{"formula": "PtO2", "sg": "Pa-3", "case": "(100) surface", "xc": "r2SCAN", "surface energy σ [J m⁻²]": 1.85}